Simulation summary

PET-OMat-S (machine-learned potential) gives the Hf-Zr-Zn-In compound Hf₂Zr₂Zn₂In₅ (Pm) a Θ_D (elastic) of 276.1 K. r²SCAN+D3(BJ)-ATM gives Cu₅GeP₁₄Si₁₀ (Cm) a theoretical maximum bandgap in the neighbourhood of the Fermi energy of 0.281 eV and a theoretical energy of the lowest unoccupied state relative to the highest occupied state of 0.000 eV. GGA-PBEsol predicts that the (110) surface plane of La-Sc-Ag compound La₂ScAg (P4mm) (d_slab = 5.0 Å) has an E_surf of 0.9 J m⁻². r²SCAN predicts that ZrTaCo3Ni (R3m) (remark: doubtful) has an enthalpy of mixing ΔH_mix from the F4̄3m end members ZrTaCo₄ and ZrTaNi₄ of -5.253 meV/atom. HSE predicts that the (100) surface plane of zirconium molybdenum nitride (ZrMoN) (P4/nmm) (d_slab = 4.8 Å) has a theoretical bandgap of 0.0 eV. r²SCAN+rVV10 gives a 2D sheet of tin chloride (SnCl₂) (C2/m) (1 monolayer) an electron affinity (EA) of 3.9 eV. HSE gives the Ti-In-Al compound Ti₃In₃Al₂ (P6̄2m) a theoretical bandgap of 0.0 eV. HSE gives O-site P (site 3 of 4) in LiHZnCO₄ (Pmn2₁) (substitution level 1/16) a theoretical maximum bandgap in the neighbourhood of the Fermi energy of 1.965 eV, a theoretical energy of the lowest unoccupied state relative to the highest occupied state of 1.908 eV, a cell spin magnetic moment of 1 μ_B and a highest spin magnetic moment among all atomic sites of 0.266 μ_B. GGA-PBEsol predicts that Nb-site Sn in barium lanthanum niobium oxide (Ba₂LaNbO₆) (C2/m) (16.7% Sn doping) has a theoretical maximum bandgap in the neighbourhood of the Fermi energy of 3.270 eV and a theoretical energy of the lowest unoccupied state relative to the highest occupied state of 0.000 eV. HSE gives Cu substituting for Ni (next to 1 La, 4 Ni, 3 Sn and 3 Y) in LaYNi4Sn2 (P-6m2) (1 in 16) an electronic DOS in a window of about ±0.4 eV centered on the Fermi energy of 0.485 states/eV per atom. GGA-PBEsol predicts that V substituting for Ti in D022 TiAl3 (I4/mmm) (1 in 9) has a lattice parameter a of 3.805 Å, a unit-cell parameter c of 8.531 Å, an average bond length at the dopant site (12 nearest neighbors) of 2.784 Å and a relative variation of the volume per atom of -0.846 %. PET-OMat-S (machine-learned potential) gives a neutral missing Ni atom (site 2 of 5) in molybdenum nickel germanide (MoNi₁₄Ge) (P4/mmm) (supercell size: 32 atoms, reference: pure elements) a formation energy E_f of 1.3 eV.